First-principles data

| formula | symmetry | functional | remark | formation energy from the elements [eV per atom] |
|---|---|---|---|---|
| Li$_2$BaS$_2$ | #139 | DFT (PBEsol) | - | -1.7 |
| ZrSrAsPO₈ | Cm, #8 | r2SCAN meta-GGA | - | -2.7 |
| MgNbPd$_6$ | #123 | LAK | - | -0.4 |
| ordered BeHg$_{0.5}$Zn$_{0.5}$Se$_2$ | #8 | DFT-LDA | doubtful: it includes the strain energy of another functional's geometry | -0.5 |
| Y$_2$ZnSb | #38 | DFT-LDA | - | -0.8 |
| Rb2AuH5 | I4mm | r2SCAN meta-GGA | - | -0.2 |
| Co$_3$Ag$_2$Ru$_3$ | #156 | DFT (PBEsol) | not the ground state | 0.3 |
| ordered SrAs$_{0.25}$P$_{2.75}$ | #1 | PBEsol+D3(BJ) | doubtful: it relaxed to a cell whose proportions differ from the given one's by over 8% | -0.6 |
| RbFeO$_6$Cl | #149 | TM | - | -0.5 |
| ordered In$_{0.6}$Al$_{0.4}$P$_{0.4}$Sb$_{0.6}$ | #160 | r2SCAN+SOC | doubtful: it includes the strain energy of another functional's geometry | -0.3 |
| ordered Mg$_{0.2}$Zn$_{0.8}$O | #139 | DFT (PBEsol) | - | -1.6 |
| Li$_2$SrSnTe$_4$ | #121 | MACE-MPA-0 (machine-learned potential) | - | -0.9 |
| La₃AuN₃ | #123 | r2SCAN meta-GGA | - | -1.3 |
| Ca$_2$TiSnO$_6$ | #225 | HSE06 hybrid DFT | - | -2.7 |
| Ag3Au | P63/mmc | r2SCAN+SOC | - | 0.0 |
| SrLaAg$_2$Sn$_2$ | #164 | MS-PBEl | - | -0.6 |
| Ga$_2$Al$_4$P$_5$As | #156 | DFT-LDA | - | -0.5 |
| B$_5$N$_3$AsP | #38 | DFT-LDA | doubtful: it includes the strain energy of another functional's geometry | -0.6 |
| HfMoS4 | R3m | r2SCAN+rVV10 | doubtful: it includes the strain energy of another functional's geometry | -1.3 |
| ordered NaIn$_{0.5}$Ga$_{0.5}$S$_2$ | #82 | r2SCAN+D3(BJ) | doubtful: it includes the strain energy of another functional's geometry | -1.2 |
| In$_2$GeTe$_4$ | #12 | DFT (PBEsol) | - | -0.2 |
| ordered RuRh$_2$In$_{2.5}$Ga$_{0.5}$ | #107 | r2SCAN meta-GGA | - | -0.4 |
| ordered GaP$_{0.8}$As$_{0.2}$ | #119 | DFT-LDA | - | -0.4 |
| MgAl$_2$Se$_2$S$_2$ | #3 | PET-MAD-S 1.6+D3(BJ) (machine-learned potential) | - | -1.3 |